Computed values

At the HSE06 hybrid DFT level, ScInN2 (space group P4mm) shows a crystallographic density Dx of 6.539 g/cm^3, a mean nearest-neighbour (NN) spacing of 2.253 angstrom, a unit cell dimension a of 3.228 angstrom, a lattice constant c of 13.73 angstrom and a ⟨d⟩ from the In site to its 6 NNs of 2.295 angstrom.
At the HSE06 hybrid DFT level, BaNiZnAl2 (space group I4mm) shows an elastic modulus C33 of 43.26 GPa, an elastic modulus C44 of 34.48 GPa, a Voigt-Reuss-Hill Poisson ratio ν_VRH of 0.302, an aggregate compressional wave velocity VP of 3.581 km/s, a transverse acoustic velocity vT in polycrystalline form of 1.906 km/s and a Debye characteristic temperature from elastic data of 227.6 K.
According to HSE06+BSE, MgIn2SnO6 (space group R3) has a BSE refractive index at 589 nm of 2.098.
At the MACE-MPA-0 (machine-learned potential) level, CdRhNiSn (space group F-43m) shows a lowest zone-centre optic mode frequency (negative when imaginary) of 111.8 cm-1.